Simulation summary

Be zeolitic imidazolate framework (position 2: Br, positions 4 and 5: F) was studied in PBE-D4, where its refr. index equals 1.455, its zero-frequency dielectric constant equals 2.37 and its largest pore cavity diameter d_LCD equals 9.11 Å.

Be zeolitic imidazolate framework (position 2: Cl, positions 4 and 5: H) was studied in PBE perturbation theory, where its refr. index equals 1.423.

Within PBE-D3, ATO-type SiO2 with 6 CH2 bridges is found to have a refr. index of 1.545, a zero-frequency dielectric constant of 3.86 and a density of 1.86 g/cc.